First-principles data

DFT (PBEsol) gives In2SiGeO7 (#8) (remark: doubtful: it includes the strain energy of another functional's geometry) an energy of mixing from In2Ge2O7 and In2Si2O7 in the C2/m structure of 4.177 meV/atom.